At the LAK on r2SCAN geometries level, an O atom (bonded to 2 In and 1 Ga; 3.75 Å from the defect) at interstitial H (charge +1; as a hydroxyl; nearest metals In at 2.5 Å, In at 2.5 Å, Zn at 2.6 Å, In at 2.7 Å and In at 2.7 Å) in InGaZnO4 (amorphous, low density, 4.75 g/cm³) (remark: such values missed their lab check; a learned potential made the glass) shows a quadrupole coupling C_Q of ¹⁷O of 4.41 MHz.